First-principles data

Calculations on Ga2SSe2 (C2/m) with rSCAN yield a calculated minimum direct band gap of 0.892 eV. Calculations on strontia (P63/mmc) with WC yield a calculated minimum direct band gap of 2.946 eV. Experiment gives SrO (NaCl structure, Fm-3m) a smallest direct gap of 5.79 eV (2 K, at X). Calculations on Cu2CdSiTe4 (Ama2) (+2.25% shear strain between [100] and [010]) with r2SCAN yield a calculated minimum direct band gap of 0.534 eV. Calculations on Ba4PBiO (I4mm) with TASK yield a calculated minimum direct band gap of 1.635 eV.